crystal & symmetry & case & method & calculated E$_{g}$ [eV] \\
\hline
calcium hydride iodide & P4/nmm & 2D form, 2 monolayers & HSE06+D3 & 4.7 \\